Simulation summary

1. Rb2NaAlF6 (P-3m1): DD-r²SCANH+SOC computed E_g^dir 12.57 eV
2. In2Al3PAs4 (I-4m2), pressure: 6 GPa: CAM-B3LYP computed E_g^dir 4.642 eV
3. RbMgP (P4/nmm), constrained to the KMgP lattice: M05 computed E_g^dir 3.495 eV
4. PtSBr2 (P21/m), biaxially strained by -2% in the (100) plane: HLE17 computed E_g^dir 1.751 eV
5. In2Al5As7 (R3m), constrained to the In2Al5P7 lattice: DFT-PBEsol computed E_g^dir 1.485 eV
6. Zr3S2Se4 (P3m1): HSE06+D3(BJ) computed E_g^dir 1.716 eV
7. KCuI2 (I-42d): hybrid DFT (HSE06) computed E_g^dir 2.828 eV
8. ScInGa2N4 (C2/m): B3PW91 computed E_g^dir 3.337 eV